Simulation summary

[r2SCAN] triclinic B₄₄C₃ [P1]: volume = 7 Å³ per atom
[r2SCAN] trigonal LaMn₂N₂ [P3̄m1]: volume = 14 Å³ per atom
[PBEsol] rhombohedral Ba₆Tc₅O₁₈ [R3̄m]: calculated band gap = 0.0 eV
[r2SCAN] rhombohedral Ru₃Pd [R3̄m]: calculated band gap = 0.0 eV
[r2SCAN] MgZnTe2 [I-42d], (100) surface: surface energy = 0.5 J/m²
[a study of an altermagnet's splitting in HSE06 (with r²SCAN+U's k-mesh correction)] monoclinic iron(II) titanate [Cc] (remark: from a coarse k-mesh): mean altermagnetic splitting in HSE06 = 0.023 eV
[r2SCAN] monoclinic Zr₅O₃ [Cm]: calculated band gap = 0.0 eV
[PBEsol] PbZr2O2 [I4/mmm], (001) surface: work function = 5.0 eV